DFT results

Within rev-vdW-DF2, trimethylsilyl chloride on clean W(110) (coverage 0.88 per nm², reacted: split into SiC3H9 (on W) and Cl (on W), 1 Si-Cl bond opened) (remark: the same calculation in r2SCAN+rVV10 missed its lab check; other products may be lower) is found to have an adsorption energy with surface reaction, referenced to the gas-phase molecule (exothermic negative) of -2.22 eV.
Within RPBE-D3//r2SCAN+rVV10, SiF4 on the clean rutile SnO2(110) surface (coverage 0.78 per nm², reacted: split into SiF3 (on O and Sn) and F (on Sn), 1 Si-F bond opened) (remark: not checked against measurements; depends on the slab's thickness; other products may be lower) is found to have an adsorption energy with surface reaction, referenced to the gas-phase molecule (exothermic negative) of -1.50 eV.
Within RPBE-D3//r2SCAN+rVV10, AlCl3 on AlN(0001) carrying F at a 3:4 ratio to the top Al atoms (coverage 1.00 per nm², reacted: split into AlCl2 (on Al and F) and Cl (on Al), 1 Al-Cl bond opened) (remark: not checked against measurements; the slab has an unscreened polarization field; counts from the monomer, though the vapour can be largely dimers; other products may be lower) is found to have an adsorption energy with surface reaction, referenced to the gas-phase molecule (exothermic negative) of -3.31 eV.
F2/Si(100)-(2×1) with NH2 and H on opposite ends of each dimer and every NH2 on the same side of the row (coverage 0.85 per nm², reacted: split into 2 × F (on Si), 1 F-F bond opened) was studied in rev-vdW-DF2//r2SCAN+rVV10 (remark: not checked against measurements), where its adsorption energy with surface reaction, referenced to the gas-phase molecule (exothermic negative) equals -7.84 eV.
trisilylamine adsorbed on bare MgO(100) (coverage 0.71 per nm², reacted: 2 of its Si on 1 O, its N on 1 Mg, 3 of its H on 1 Mg, rearranged, and in the adsorbate 1 Si-H bond opened and 1 Si-H bond formed) was studied in HSE06-D3//r2SCAN+rVV10 (remark: not checked against measurements; other products may be lower), where its adsorption energy with surface reaction, referenced to the gas-phase molecule (exothermic negative) equals -2.14 eV.
Within RPBE-D3//r2SCAN+rVV10, HfCl4 on the clean rutile TiO2(110) surface (coverage 0.87 per nm², reacted: split into HfCl3 (on O and Ti) and Cl (on Ti), 1 Hf-Cl bond opened) (remark: not checked against measurements; depends on the slab's thickness; other products may be lower) is found to have an adsorption energy with surface reaction, referenced to the gas-phase molecule (exothermic negative) of -2.30 eV.
Within rev-vdW-DF2//r2SCAN+rVV10, HF* on bixbyite Y2O3(111) fluorinated with 3.1 bridging F per nm² (coverage 0.52 per nm², reacted: split into F (on Y) and H (on O), 1 F-H bond opened) (remark: not checked against measurements; other products may be lower) is found to have an adsorption energy with surface reaction, referenced to the gas-phase molecule (exothermic negative) of -2.18 eV.
SiMe2Cl2 adsorbed on hydroxylated monoclinic HfO2(-111), with 2.3 terminal OH and 2.3 bridging OH per nm² (coverage 0.76 per nm², reacted: split into SiC2H6Cl (on Hf and O) and Cl (on Hf), 1 Si-Cl bond opened) was studied in ωB97M-V//r2SCAN+rVV10 (remark: not checked against measurements; other products may be lower), where its adsorption energy with surface reaction, referenced to the gas-phase molecule (exothermic negative) equals -2.35 eV.
Zr(NEt2)4 adsorbed on α-cristobalite SiO2(101) with 4.9 single silanols per nm² (coverage 0.61 per nm², reacted: ZrC16H42N4 (with H2 from the surface, on O)) was studied in ωB97M-V//r2SCAN+rVV10 (remark: the same calculation in r2SCAN+rVV10 missed its lab check; other products may be lower), where its adsorption energy with surface reaction, referenced to the gas-phase molecule (exothermic negative) equals -2.66 eV.
Within r2SCAN+rVV10, the Cl2 adsorption complex on clean Cu(111) (coverage 1.14 per nm², reacted: split into 2 × Cl (on Cu), 1 Cl-Cl bond opened) (remark: this method missed its lab check) is found to have an adsorption energy with surface reaction, referenced to the gas-phase molecule (exothermic negative) of -4.60 eV.
NF3 adsorbate on dimerized Si0.5Ge0.5(100), 2×1 reconstruction, every dimer atom carrying exactly one Cl (coverage 0.82 per nm², reacted: split into NF (on Ge and Si), F (on Si) and F (on Ge), 2 F-N bonds opened) was studied in r2SCAN+rVV10 (remark: not checked against measurements; one random arrangement of the alloy; other products may be lower), where its adsorption energy with surface reaction, referenced to the gas-phase molecule (exothermic negative) equals -5.18 eV.
the Cl2 adsorption complex on clean Ta(110) (coverage 0.81 per nm², reacted: split into 2 × Cl (on Ta), 1 Cl-Cl bond opened) was studied in rev-vdW-DF2 (remark: the same calculation in r2SCAN+rVV10 missed its lab check), where its adsorption energy with surface reaction, referenced to the gas-phase molecule (exothermic negative) equals -6.66 eV.
the SF4 adsorption complex on clean Ir(111) (coverage 0.98 per nm², reacted: split into SF3 (on Ir) and F (on Ir), 1 S-F bond opened) was studied in rev-vdW-DF2 (remark: the same calculation in r2SCAN+rVV10 missed its lab check; other products may be lower), where its adsorption energy with surface reaction, referenced to the gas-phase molecule (exothermic negative) equals -1.04 eV.
SiMe3Cl adsorbed on hydroxylated β-Ga2O3(010), with 5.8 terminal OH and 5.8 bridging OH per nm² (coverage 0.73 per nm², reacted: split into SiC3H9 (on O) and Cl (on Ga), 1 Si-Cl bond opened) was studied in ωB97M-V//r2SCAN+rVV10 (remark: not checked against measurements; other products may be lower), where its adsorption energy with surface reaction, referenced to the gas-phase molecule (exothermic negative) equals -1.80 eV.
clean NiAl(110) with adsorbed HI (coverage 1.08 per nm², reacted: split into I (on Al and Ni) and H (on Ni), 1 I-H bond opened) was studied in vdW-DF2 (remark: the same calculation in r2SCAN+rVV10 missed its lab check; other products may be lower), where its adsorption energy with surface reaction, referenced to the gas-phase molecule (exothermic negative) equals -1.19 eV.
atomic H adsorbed on Ge(111), with one H on each top Ge atom (coverage 0.80 per nm², reacted: H2 (with H from the surface, unbound)) was studied in RPBE-D3//r2SCAN+rVV10 (remark: not checked against measurements; other products may be lower), where its adsorption energy with surface reaction, referenced to the gas-phase molecule (exothermic negative) equals -1.63 eV.
Sn(NMe2)4 adsorbed on bare TiN(100) (coverage 0.86 per nm², reacted: split into SnC6H18N3 (on Ti) and C2H6N (on Ti), 1 Sn-N bond opened) was studied in vdW-DF2 (remark: the same calculation in r2SCAN+rVV10 missed its lab check; other products may be lower), where its adsorption energy with surface reaction, referenced to the gas-phase molecule (exothermic negative) equals -4.26 eV.
Within vdW-DF2, the HI adsorption complex on clean Rh(111) (coverage 1.01 per nm², reacted: split into I (on Rh) and H (on Rh), 1 I-H bond opened) (remark: the same calculation in r2SCAN+rVV10 missed its lab check; other products may be lower) is found to have an adsorption energy with surface reaction, referenced to the gas-phase molecule (exothermic negative) of -1.99 eV.
HF adsorbed on hydroxylated monoclinic ZrO2(-111), with 2.3 terminal OH, 2.3 bridging OH and 2.3 H2O per nm² (coverage 0.75 per nm², reacted: split into F (on Zr) and H (on O), 1 F-H bond opened) was studied in rev-vdW-DF2//r2SCAN+rVV10 (remark: not checked against measurements; other products may be lower), where its adsorption energy with surface reaction, referenced to the gas-phase molecule (exothermic negative) equals -1.57 eV.
adsorption structure of SiH3(NiPr2) on unterminated cubic TaN(100), distorted (coverage 0.65 per nm², reacted: split into SiC6H16N (on N and Ta) and H (on Ta), 1 Si-H bond opened) was studied in r2SCAN+rVV10 (remark: this method missed its lab check; the thin slab distorts; the surface is metastable, as it has a lower form; other products may be lower), where its adsorption energy with surface reaction, referenced to the gas-phase molecule (exothermic negative) equals -2.49 eV.
Within r2SCAN+rVV10, H2S adsorbed on the clean NiSi(010) surface, indexed in the Pnma setting with b shortest (coverage 0.89 per nm², reacted: split into SH (on Si) and H (on Si), 1 S-H bond opened) (remark: not checked against measurements; the thin slab distorts; the surface is metastable, as it has a lower form; other products may be lower) is found to have an adsorption energy with surface reaction, referenced to the gas-phase molecule (exothermic negative) of -2.02 eV.
Within r2SCAN+rVV10, COS on unpassivated CoSi2(111), Si-Co-Si trilayer-terminated (coverage 0.91 per nm², reacted: split into CO (on Co) and S (on Co and Si), 1 S-C bond opened) (remark: not checked against measurements; other products may be lower) is found to have an adsorption energy with surface reaction, referenced to the gas-phase molecule (exothermic negative) of -2.66 eV.
Within vdW-DF2, tBuCOOH adsorbed on bare RuO2(110) (coverage 0.85 per nm², reacted: split into C5H9O2 (on Ru) and H (on O), 1 O-H bond opened) (remark: the same calculation in r2SCAN+rVV10 missed its lab check; other products may be lower) is found to have an adsorption energy with surface reaction, referenced to the gas-phase molecule (exothermic negative) of -2.46 eV.
Within r2SCAN+rVV10, Si2H6 adsorbate on hydroxylated hexagonal wurtzite ZnO(10-10) with surface densities of 3.0 nm⁻² terminal OH, 3.0 nm⁻² bridging OH and 3.0 nm⁻² H2O (coverage 0.75 per nm², reacted: split into SiH3 (on O) and SiOH4 (with OH from the surface, unbound), 1 Si-Si bond opened) (remark: not checked against measurements; electrons probably enter the slab's conduction band, so it's sensitive to the cell and method; other products may be lower) is found to have an adsorption energy with surface reaction, referenced to the gas-phase molecule (exothermic negative) of -0.20 eV.